Simulation summary

| Compound | Theory | Calculated min. direct gap [eV] |
|---|---|---|
| wurtzite CoO | r2SCAN+U | 1.33 |